DFT results

We ran DFT-PBEsol on Li2MnCl4 (I-4) (spins parallel) and found that its lattice constant a is 5.426 Å, its c lattice constant is 11.00 Å, its crystallographic density Dx is 2.160 g/cm3 and its avg. NN distance rNN is 2.340 Å. We ran DFT-PBEsol on Ca2HfTiO6 (P4/mbm) (remark: doubtful) and found that its hole effective mass (harmonic mean over directions) is 0.756 m0. We ran DFT-PBEsol on Mg3P2 (C2/m) (-1.6% biaxial strain in the (001) plane) and found that its E_strained − E_unstrained is 4.143 meV/atom and its mean in-plane stress (negative in compression) is -2.135 GPa. When Sr4Sn3O10 (I4/mmm) ((100) in-plane biaxial strain of +1.6%) is calculated with rigid-ion Morse (force field), the E_strained − E_unstrained is 5.924 meV/atom and the mean in-plane stress (negative in compression) is 4.061 GPa.